First-principles data

With GGA-PBEsol, we obtain for Ru substituting for Ir in TaIrSi in Pnma (1 in 8) a substitutional energy of 0.35 eV.

Calculations on the C_{N} defect in w-BN (1-in-18 replacement) with MACE-MPA-0 (machine-learned potential) yield a substitutional energy of 2.92 eV.

With SevenNet-0 (machine-learned potential), we obtain for the N_{O} defect (3-fold site) in polar orthorhombic ZrO₂ (1-in-16 replacement) a substitutional energy of 5.12 eV.

Calculations on the Al_{Cd} defect in Mg₂SnCdSe₄ in No. 123 (1-in-4 replacement) with DFT-LDA (remark: doubtful: it includes the strain energy of another functional's geometry) yield a substitutional energy of -0.19 eV.

With PET-OMat-S (machine-learned potential), we obtain for the In_{Si} defect (site 2 of 3) in W₂Si₃C₅ in No. 160 (1-in-12 replacement) a substitutional energy of 3.12 eV.

With GGA-PBE, we obtain for the As_{Si} defect in cubic SrSi₂ (1-in-16 replacement) (remark: doubtful: it includes the strain energy of another functional's geometry) a substitutional energy of -0.13 eV.

With r²SCAN+rVV10, we obtain for the Tc_{Re} defect in BaSrLiReO₆ in No. 216 (1-in-4 replacement) (remark: doubtful: it includes the strain energy of another functional's geometry) a substitutional energy of 1.09 eV.

Calculations on the Ge_{Al} defect in In₂AlAsSb₂ in No. 8 (1-in-5 replacement) with DFT-LDA yield a substitutional energy of 1.16 eV.

With GGA-PBE, we obtain for the Zn_{Hg} defect in MgHgS₂ in No. 115 (1-in-8 replacement) a substitutional energy of -1.30 eV.

Calculations on the Li_{Au} defect in A15 Nb₃Au (1-in-8 replacement) with GGA-PBE yield a substitutional energy of 1.64 eV.

With r²SCAN+rVV10, we obtain for the As_{Te} defect in Ti₂CTe₂ in No. 139 (1-in-10 replacement) a substitutional energy of 0.46 eV.

With GGA-PBE, we obtain for the S_{C} defect (site 1 of 2) in Hf₅C₃N₂ in No. 12 (1-in-9 replacement) a substitutional energy of 0.10 eV.